Computed values

a collision-limit estimate on r2SCAN-D4//PBE0-D3(BJ) predicts that the gas-phase reaction Ge(OtBu)4 → Ge(OtBu)3 + OtBu (remark: not checked against measurements) has a maximum possible log10 k∞ at 200 °C, k∞ in s⁻¹ of -18.3, a maximum possible log10 k∞ at 300 °C, k∞ in s⁻¹ of -11.3 and a maximum possible log10 k∞ at 400 °C, k∞ in s⁻¹ of -6.5.
HSE06 (relaxed in HSE06) predicts that oxygen interstitial (O_i) in a-In-Ga-Zn-O with In:Ga:Zn = 2:3:1 (E_F = E_c, μ = ½E(O₂), O_a–O_b peroxo species when q = 0, r(O_a–In) = 2.16, 2.26 Å, r(O_b–In) = 2.16, 2.24 Å) (remark: a learned potential made the glass; not checked against measurements, and a related check on crystals missed; one site in one model; the glass itself moved as HSE06 relaxed it) has a formation energy in charge state 0 of 1.11 eV, a formation energy in charge state -1 of -0.24 eV and a formation energy in charge state -2 of -1.77 eV.